DFT results

Sr2RuAlO6 [Fm-3m], +2% biaxial strain in the (001) plane | BLYP (remark: not the ground state) | D(E) averaged from about 0.2 eV below to about 0.2 eV above E_F: 0.297 states/eV per atom | spin polarization near the Fermi level: 9.82 % | maximum local spin moment: 1.464 μ_B
cubic TiIn7 [Fm-3m] | PBEsol | D(E) averaged from about 0.2 eV below to about 0.2 eV above E_F: 0.698 states/eV per atom | single-crystal elastic constant C11: 73.85 GPa | single-crystal elastic constant C12: 49.83 GPa
cubic TaCo2 [Fd-3m], uniaxial [111] strain of -1.5% | PBEsol | D(E) averaged from about 0.2 eV below to about 0.2 eV above E_F: 1.399 states/eV per atom | spin polarization near the Fermi level: -15.96 % | maximum local spin moment: 0.351 μ_B | E(ε) − E(0): 3.578 meV/atom | axial stress under uniaxial loading (tensile positive): -6.251 GPa
tetragonal TiMoCo4Ag2 [P-4m2] | HISS | D(E) averaged from about 0.2 eV below to about 0.2 eV above E_F: 0.390 states/eV per atom
orthorhombic Pt2FeCo [Imm2] | PBEsol | D(E) averaged from about 0.2 eV below to about 0.2 eV above E_F: 0.993 states/eV per atom | average electron speed at the Fermi level: 2.631 10⁵ m/s | spin polarization near the Fermi level: -63.36 % | maximum local spin moment: 2.932 μ_B
rhombohedral Cu2MoCl6 [R-3] | LDA | D(E) averaged from about 0.2 eV below to about 0.2 eV above E_F: 0.477 states/eV per atom | spin polarization near the Fermi level: 99.98 % | maximum local spin moment: 1.641 μ_B
TiPt2Al [P4/mmm], -3% biaxial strain in the (001) plane, other dimensions held | r²SCAN | D(E) averaged from about 0.2 eV below to about 0.2 eV above E_F: 0.507 states/eV per atom | average electron speed at the Fermi level: 4.452 10⁵ m/s | E(ε) − E(0): 38.62 meV/atom | mean in-plane stress σ_∥ (positive = tensile): -15.25 GPa
hexagonal InGeP [P6_3mc] | r²SCAN | D(E) averaged from about 0.2 eV below to about 0.2 eV above E_F: 0.380 states/eV per atom
cubic RhSn2 [Fm-3m] | BEEF-vdW | D(E) averaged from about 0.2 eV below to about 0.2 eV above E_F: 0.391 states/eV per atom | average electron speed at the Fermi level: 8.392 10⁵ m/s
orthorhombic Zr2Co2Li [Immm] | optB86b-vdW (remark: doubtful: the average over energy may be far from the value at the Fermi level itself, and can even change the other way) | D(E) averaged from about 0.2 eV below to about 0.2 eV above E_F: 0.800 states/eV per atom
tetragonal ErZrBi [P4/nmm], under an applied pressure of 1.5 GPa | r²SCAN (remark: doubtful) | D(E) averaged from about 0.2 eV below to about 0.2 eV above E_F: 2.141 states/eV per atom
MoReSe4, sheet | LDA | D(E) averaged from about 0.2 eV below to about 0.2 eV above E_F: 0.414 states/eV per atom
Pd2CuGa [P4/mmm] | HSE06 | D(E) averaged from about 0.2 eV below to about 0.2 eV above E_F: 0.153 states/eV per atom | average electron speed at the Fermi level: 7.311 10⁵ m/s | Hill-averaged shear modulus G_H: 59.65 GPa | E_VRH: 159.0 GPa | single-crystal elastic constant C11: 227.0 GPa | single-crystal elastic constant C12: 111.9 GPa
cubic CuZn7 [Fm-3m] | WC | D(E) averaged from about 0.2 eV below to about 0.2 eV above E_F: 0.309 states/eV per atom
tetragonal BaCu2P2 [P4/nmm], (001) in-plane biaxial strain of +1.5% | PBEsol | D(E) averaged from about 0.2 eV below to about 0.2 eV above E_F: 0.392 states/eV per atom | mean in-plane stress σ_∥ (positive = tensile): 2.141 GPa
L12 FePt3 [Pm-3m], (001) in-plane biaxial strain of +1.6% | r²SCAN (remark: not the ground state) | D(E) averaged from about 0.2 eV below to about 0.2 eV above E_F: 0.572 states/eV per atom | average electron speed at the Fermi level: 4.913 10⁵ m/s | spin polarization near the Fermi level: -15.96 % | maximum local spin moment: 3.666 μ_B; vs expt.: unstrained FePt3 (Cu3Au type, Pm-3m): ordered moment = 3.3 μB (for Fe, atomically ordered, neutron diffraction)
La3Ru2Pb3 [C2/m] | LDA | D(E) averaged from about 0.2 eV below to about 0.2 eV above E_F: 0.625 states/eV per atom
hexagonal TiMoInC [P6_3mc] | HISS | D(E) averaged from about 0.2 eV below to about 0.2 eV above E_F: 0.289 states/eV per atom
rhombohedral Sn2Te3 [R-3m], (0001) in-plane biaxial strain of +1.5% | optB88-vdW | D(E) averaged from about 0.2 eV below to about 0.2 eV above E_F: 0.531 states/eV per atom
GeS2 [P63/mmc] | LDA | D(E) averaged from about 0.2 eV below to about 0.2 eV above E_F: 0.472 states/eV per atom
hexagonal Fe6GaGe [P-6m2], (0001) in-plane biaxial strain of -2% | WC | D(E) averaged from about 0.2 eV below to about 0.2 eV above E_F: 0.680 states/eV per atom | spin polarization near the Fermi level: -13.05 % | maximum local spin moment: 2.171 μ_B
orthorhombic MgTiZnGa [Pmmm] | r²SCAN | D(E) averaged from about 0.2 eV below to about 0.2 eV above E_F: 0.426 states/eV per atom | average electron speed at the Fermi level: 4.607 10⁵ m/s
orthorhombic Ti2Ga [Cmcm], [001]–[100] shear strain: +3% | PBEsol (remark: doubtful: the average over energy may be far from the value at the Fermi level itself, and can even change the other way) | D(E) averaged from about 0.2 eV below to about 0.2 eV above E_F: 0.997 states/eV per atom
Fe2Co2Al [R-3m] | HSE03 | D(E) averaged from about 0.2 eV below to about 0.2 eV above E_F: 0.297 states/eV per atom | spin polarization near the Fermi level: -22.95 % | maximum local spin moment: 3.023 μ_B
V5S4 [I4/m], +1% uniaxial strain along [001], other dimensions held | MS-B86bl | D(E) averaged from about 0.2 eV below to about 0.2 eV above E_F: 0.621 states/eV per atom
rhombohedral AlB3As4 [R3m], uniaxially strained by +3% along [1-100], zero transverse strain | GFN1-xTB (tight binding) | D(E) averaged from about 0.2 eV below to about 0.2 eV above E_F: 0.030 states/eV per atom | E(ε) − E(0): 8.708 meV/atom | axial stress under uniaxial loading (tensile positive): 6.124 GPa
tetragonal Nb5Ag2 [I4/mmm], (110) in-plane biaxial strain of +2.4% | vdW-DF-cx | D(E) averaged from about 0.2 eV below to about 0.2 eV above E_F: 0.903 states/eV per atom
Mo2GaC [R3m] | HSE06 | D(E) averaged from about 0.2 eV below to about 0.2 eV above E_F: 0.344 states/eV per atom | average electron speed at the Fermi level: 6.361 10⁵ m/s
hexagonal V2CTe [P6_3/mmc] | r²SCAN | D(E) averaged from about 0.2 eV below to about 0.2 eV above E_F: 0.881 states/eV per atom | Hill-averaged shear modulus G_H: 56.82 GPa | E_VRH: 151.5 GPa | single-crystal elastic constant C11: 241.9 GPa | single-crystal elastic constant C12: 110.8 GPa | single-crystal elastic constant C13: 102.2 GPa
PtCo2NiGe4 [Pm] | LDA | D(E) averaged from about 0.2 eV below to about 0.2 eV above E_F: 0.322 states/eV per atom
tetragonal TiNbS [P4/nmm] | TPSS | D(E) averaged from about 0.2 eV below to about 0.2 eV above E_F: 0.592 states/eV per atom
hexagonal BaRhO3 [P6_3/mmc] | LDA | D(E) averaged from about 0.2 eV below to about 0.2 eV above E_F: 0.557 states/eV per atom